First-principles data

We ran HSE on a N–Y defect pair (N_O–Y_Hf) in monoclinic HfO2 (charge +3, spin 1/2, on the O site with 3 Hf at a mean 2.08 Å, about C1 symmetry, nucleus: O with 4 Hf at 2.12 to 2.26 Å, 2.53 Å from the atom with the most spin) and found that its ¹⁷O hyperfine coupling (Axx + Ayy + Azz)/3 is -9.56 MHz, its axial component of the ¹⁷O hyperfine tensor, (A∥ − A_iso)/2 is -3.24 MHz, its quadrupolar coupling constant χ of oxygen-17 is -0.97 MHz, its quadrupole asymmetry parameter is 0.65, its net unpaired spin inside the atomic Voronoi polyhedron is 0.018 electrons and its net s-electron spin within the atom's projector augmented-wave sphere is 0.001 electrons.
When substitutional Hg on the Al site (Hg_Al) in alpha-Al2O3 (space group R-3c, no. 167) (charge 0, spin 1/2, about C1 symmetry, nucleus: O with 3 Al at 1.83 to 1.96 Å and 1 Hg at 2.28 Å, 2.69 Å from the atom with the most spin) is calculated with r2SCAN on HSE06 geometries (remark: in a test radical the isotropic part was over 25% off the all-electron value), the ¹⁷O hyperfine coupling (Axx + Ayy + Azz)/3 is -14.5 MHz and the axial component of the ¹⁷O hyperfine tensor, (A∥ − A_iso)/2 is -13.8 MHz.